Simulation summary

Crystal	System	Theory	Remark	ΔEB(In 1s, initial state) with respect to the pristine-film In average [eV]	Initial-state indium 1s core-electron binding energy minus that of the same atom without the defect [eV]
reduced-density amorphous InGaZnO4 (ρ = 5.53 g cm⁻³)	In atom (bonded to 5 O and 1 H; to 5 O without the defect; 2.11 Å from the defect) at an O vacancy holding two H (charge +2; as one H on metal and a hydroxyl; the missing O was bonded to 3 In and 1 Ga; nearest metals Ga at 1.9 Å, In at 2.3 Å, In at 2.4 Å, In at 2.6 Å and In at 3.5 Å)	r2SCAN meta-GGA	not checked against measurements; a learned potential made the glass; includes a lasting rearrangement of the glass; without the cell's charged background, about 0.2 eV higher per unit of positive charge; with the core hole its sign may differ	0.06	0.31